Simulation summary

Within LDA, Ga₅P₃As₂ (space group #160) is found to have an E_f of -0.4 eV per atom.
Rh₂Ni₄AlGe₅ (space group #139) was studied in HSE06, where its E_f equals -0.3 eV per atom.
Within SCAN, Rh₃CuIn₄ (space group #123) (remark: doubtful: it includes the strain energy of another functional's geometry) is found to have an E_f of -0.3 eV per atom.
TiSn₃S₃Se₅ (space group #156) was studied in optPBE-vdW, where its E_f equals -0.6 eV per atom.
HfZrAu2 (space group P4mm) was studied in MACE-MPA-0 (machine-learned potential), where its E_f equals -0.5 eV per atom.
Within r2SCAN+D3(BJ)-ATM, Mg₄HgZnO₆ (space group #12) is found to have an E_f of -2.2 eV per atom.
Within LDA, In4AlAsN2Sb2 (space group Cm) (remark: doubtful: it includes the strain energy of another functional's geometry) is found to have an E_f of -0.1 eV per atom.
Within r²SCAN, Ba₂STe (space group #160) is found to have an E_f of -1.9 eV per atom.